DFT results

## K₂Mn₄FeAlO₁₂ (space group C2/m), temperature: 300
Boltzmann equation in r2SCAN+U results
mean width of the phonons, as a share of their frequency, in r2SCAN+U at 300 K: 1.1 %
share of the lattice thermal conductivity that is tunnelling between modes at 300 K by the Boltzmann equation in r2SCAN+U: 3.29 %

## Fe₂Ga₂As₂O₉ (space group Pbam), temperature: 300
Boltzmann equation in r2SCAN+U results
mean width of the phonons, as a share of their frequency, in r2SCAN+U at 300 K: 2.0 %
share of the lattice thermal conductivity that is tunnelling between modes at 300 K by the Boltzmann equation in r2SCAN+U: 8.00 %

## Cu₃WO₆ (space group Pa3̄), temperature: 300
Boltzmann equation in r2SCAN+U results
mean width of the phonons, as a share of their frequency, in r2SCAN+U at 300 K: 5.2 %
share of the lattice thermal conductivity that is tunnelling between modes at 300 K by the Boltzmann equation in r2SCAN+U: 28.22 %

## WO₂ (space group Fm3̄m), temperature: 300
Boltzmann equation in r2SCAN+U results
mean width of the phonons, as a share of their frequency, in r2SCAN+U at 300 K: 0.9 %
share of the lattice thermal conductivity that is tunnelling between modes at 300 K by the Boltzmann equation in r2SCAN+U: 0.71 %

## mullite-type BiMn₂O₅, temperature: 300
Boltzmann equation in r2SCAN+U results
mean width of the phonons, as a share of their frequency, in r2SCAN+U at 300 K: 1.4 %
share of the lattice thermal conductivity that is tunnelling between modes at 300 K by the Boltzmann equation in r2SCAN+U: 8.54 %

## NaMoO2 (space group P63/mmc), temperature: 300
Boltzmann equation in r2SCAN+U results
mean width of the phonons, as a share of their frequency, in r2SCAN+U at 300 K: 1.4 %
share of the lattice thermal conductivity that is tunnelling between modes at 300 K by the Boltzmann equation in r2SCAN+U: 1.18 %

## orthorhombic CuTa2O6 (space group Pmmm), temperature: 300
Boltzmann equation in r2SCAN+U results
mean width of the phonons, as a share of their frequency, in r2SCAN+U at 300 K: 2.0 %
share of the lattice thermal conductivity that is tunnelling between modes at 300 K by the Boltzmann equation in r2SCAN+U: 7.03 %

## Gd₇Mo₇O₃₀ (space group R3̄), temperature: 300
Boltzmann equation in r2SCAN+U results
mean width of the phonons, as a share of their frequency, in r2SCAN+U at 300 K: 3.2 %
share of the lattice thermal conductivity that is tunnelling between modes at 300 K by the Boltzmann equation in r2SCAN+U: 37.22 %

## TlCoAsO₄ (space group P2₁), temperature: 300
Boltzmann equation in r2SCAN+U results
mean width of the phonons, as a share of their frequency, in r2SCAN+U at 300 K: 6.1 %
share of the lattice thermal conductivity that is tunnelling between modes in r2SCAN+U at 300 K: 49 %

## CuMoO₄ (space group C2/m)
Boltzmann equation in r2SCAN+U results
mean width of the phonons, as a share of their frequency, in r2SCAN+U at 300 K: 8.0 %

## LaCu₇O₁₂ (space group Im3̄)
Boltzmann equation in r2SCAN+U results
mean width of the phonons, as a share of their frequency, in r2SCAN+U at 300 K: 0.9 %

## Cu2O(SeO3) (space group P213), temperature: 300
Boltzmann equation in r2SCAN+U results
mean width of the phonons, as a share of their frequency, in r2SCAN+U at 300 K: 7.2 %
share of the lattice thermal conductivity that is tunnelling between modes in r2SCAN+U at 300 K: 60 %

## NaMn₂FeO₆ (space group C2/m), temperature: 300
Boltzmann equation in r2SCAN+U results
mean width of the phonons, as a share of their frequency, in r2SCAN+U at 300 K: 1.7 %
share of the lattice thermal conductivity that is tunnelling between modes at 300 K by the Boltzmann equation in r2SCAN+U: 3.90 %

## Ba₆Ni₅O₁₅ (space group R32), temperature: 300
Boltzmann equation in r2SCAN+U results
mean width of the phonons, as a share of their frequency, in r2SCAN+U at 300 K: 6.4 %
share of the lattice thermal conductivity that is tunnelling between modes in r2SCAN+U at 300 K: 23 %

## CuTiO₃ (space group P1), temperature: 300
Boltzmann equation in r2SCAN+U results
mean width of the phonons, as a share of their frequency, in r2SCAN+U at 300 K: 3.2 %
share of the lattice thermal conductivity that is tunnelling between modes at 300 K by the Boltzmann equation in r2SCAN+U: 24.15 %

## Cr₅O₁₂ (space group R3̄), temperature: 300
Boltzmann equation in r2SCAN+U results
mean width of the phonons, as a share of their frequency, in r2SCAN+U at 300 K: 6.6 %

## ErBiV₂W₂O₁₂ (space group P2₁), temperature: 300
Boltzmann equation in r2SCAN+U results
mean width of the phonons, as a share of their frequency, in r2SCAN+U at 300 K: 2.1 %
share of the lattice thermal conductivity that is tunnelling between modes at 300 K by the Boltzmann equation in r2SCAN+U: 16.33 %

## BaCo₂Mn₂O₈ (space group C2/m), temperature: 300
Boltzmann equation in r2SCAN+U results
mean width of the phonons, as a share of their frequency, in r2SCAN+U at 300 K: 0.6 %
share of the lattice thermal conductivity that is tunnelling between modes at 300 K by the Boltzmann equation in r2SCAN+U: 1.00 %

## TaMoO4 (space group I41md), temperature: 300
Boltzmann equation in r2SCAN+U results
mean width of the phonons, as a share of their frequency, in r2SCAN+U at 300 K: 1.1 %
share of the lattice thermal conductivity that is tunnelling between modes at 300 K by the Boltzmann equation in r2SCAN+U: 2.28 %

## CuO (space group P4/mbm), temperature: 300
Boltzmann equation in r2SCAN+U results
mean width of the phonons, as a share of their frequency, in r2SCAN+U at 300 K: 0.9 %
share of the lattice thermal conductivity that is tunnelling between modes at 300 K by the Boltzmann equation in r2SCAN+U: 0.69 %

## Cs₂NpO₄ (space group I4/mmm), temperature: 300
Boltzmann equation in r2SCAN+U results
mean width of the phonons, as a share of their frequency, in r2SCAN+U at 300 K: 2.5 %
share of the lattice thermal conductivity that is tunnelling between modes at 300 K by the Boltzmann equation in r2SCAN+U: 4.00 %

## NaFePtO₄ (space group P2/m), temperature: 300
Boltzmann equation in r2SCAN+U results
mean width of the phonons, as a share of their frequency, in r2SCAN+U at 300 K: 2.3 %
share of the lattice thermal conductivity that is tunnelling between modes at 300 K by the Boltzmann equation in r2SCAN+U: 1.77 %

## Na₂V₃O₇ (space group P3̄), temperature: 300
Boltzmann equation in r2SCAN+U results
mean width of the phonons, as a share of their frequency, in r2SCAN+U at 300 K: 4.1 %
share of the lattice thermal conductivity that is tunnelling between modes in r2SCAN+U at 300 K: 43 %

## Rb₂NpO₄ (space group I4/mmm), temperature: 300
Boltzmann equation in r2SCAN+U results
mean width of the phonons, as a share of their frequency, in r2SCAN+U at 300 K: 2.6 %
share of the lattice thermal conductivity that is tunnelling between modes at 300 K by the Boltzmann equation in r2SCAN+U: 4.00 %

## brownmillerite La₂Co₂O₅, temperature: 300
Boltzmann equation in r2SCAN+U results
mean width of the phonons, as a share of their frequency, in r2SCAN+U at 300 K: 4.1 %
share of the lattice thermal conductivity that is tunnelling between modes at 300 K by the Boltzmann equation in r2SCAN+U: 23.23 %

## langbeinite-type Cs₂Ni₂Mo₃O₁₂, temperature: 300
Boltzmann equation in r2SCAN+U results
mean width of the phonons, as a share of their frequency, in r2SCAN+U at 300 K: 5.0 %
share of the lattice thermal conductivity that is tunnelling between modes in r2SCAN+U at 300 K: 60 %

## Ta2VO6 (space group Pbcn), temperature: 300
Boltzmann equation in r2SCAN+U results
mean width of the phonons, as a share of their frequency, in r2SCAN+U at 300 K: 1.4 %
share of the lattice thermal conductivity that is tunnelling between modes at 300 K by the Boltzmann equation in r2SCAN+U: 5.33 %

## triclinic BiNiO₃, temperature: 300
Boltzmann equation in r2SCAN+U results
mean width of the phonons, as a share of their frequency, in r2SCAN+U at 300 K: 2.7 %
share of the lattice thermal conductivity that is tunnelling between modes at 300 K by the Boltzmann equation in r2SCAN+U: 12.14 %

## Cu₂MoO₄ (space group R3̄), temperature: 300
Boltzmann equation in r2SCAN+U results
mean width of the phonons, as a share of their frequency, in r2SCAN+U at 300 K: 22.2 %

## Mg₃₀ZnCrO₃₂ (space group P4/mmm)
Boltzmann equation in r2SCAN+U results
mean width of the phonons, as a share of their frequency, in r2SCAN+U at 300 K: 1.0 %

## Hf₂MoO₆ (space group Pbcn), temperature: 300
Boltzmann equation in r2SCAN+U results
mean width of the phonons, as a share of their frequency, in r2SCAN+U at 300 K: 1.4 %
share of the lattice thermal conductivity that is tunnelling between modes at 300 K by the Boltzmann equation in r2SCAN+U: 6.34 %

## FeGeO₃ (space group P1̄), temperature: 300
Boltzmann equation in r2SCAN+U results
mean width of the phonons, as a share of their frequency, in r2SCAN+U at 300 K: 1.8 %
share of the lattice thermal conductivity that is tunnelling between modes at 300 K by the Boltzmann equation in r2SCAN+U: 3.02 %